We ran HSE06 on r²SCAN+rVV10 geometries on NbOI2-structured NbOI2 in the monolayer limit (at +1% biaxial strain, in a form with no polar shift, on the polar form's lattice) (remark: not checked against measurements) and found that its energy relative to the polar form is 129.39 meV per 8-atom cell.